Computed values

Compound  Case  Theory  Remark  Result
freestanding ZrO$_{2}$ membrane with (001) faces and 6 cation layers, derived from the polar oIII polymorph (Pca2_1)  polar axis c, with 2 × (O added as a peroxide) on each face per 27 Å² cell, faces named by its polarization as cut  HSE06 on r2SCAN+rVV10 geometries  not checked against measurements; the film left that phase as it relaxed, and what it became depends on the search  surface excess energy per unit area relative to the parent crystal and gaseous O$_{2}$ at 0 K, averaged over both sides 1.775 J/m^2; excess energy over the bulk monoclinic (P21/c) polymorph and free O$_{2}$ molecules at 0 K 555.5 meV per cation; vacuum level difference between the polar faces (positive minus negative) 0.00 eV
freestanding Hf$_{0.5}$Zr$_{0.5}$O$_{2}$ membrane with (111) faces and 5 cation layers, derived from the polar oIII polymorph (Pca2_1)  polar axis c, Hf and Zr in alternate planes, 1×2 cell, with 1 × (F⁻ added on the positive face and O replaced by F on the negative face) per 91 Å² cell  LDA on r2SCAN+rVV10 geometries  not checked against measurements; includes the effect of the field from its faces' net charge  excess energy normalised to surface area, averaged over both sides, taking the crystal and free HF and H$_{2}$O at 0 K as zero 1.260 J/m^2; E − E$_{ref}$ (ref.: bulk monoclinic P21/c with isolated HF and H$_{2}$O at 0 K) 400.4 meV per cation; reaction energy ΔE$_{r}$ of the bare film with HF, releasing H$_{2}$O, per pair of charges placed on the faces (negative if exothermic) -3.737 eV
freestanding HfO$_{2}$ membrane with (111) faces and 5 cation layers, derived from the polar oIII polymorph (Pca2_1)  polar axis c, with 3 H2O taken up on each face per 45 Å² cell  PBEsol on r2SCAN+rVV10 geometries  not checked against measurements; includes the effect of the field from its faces' net charge  surface excess energy per unit area relative to the parent crystal and gaseous H$_{2}$O at 0 K, averaged over both sides 0.019 J/m^2; excess energy over the bulk monoclinic (P21/c) polymorph and free H$_{2}$O molecules at 0 K 65.3 meV per cation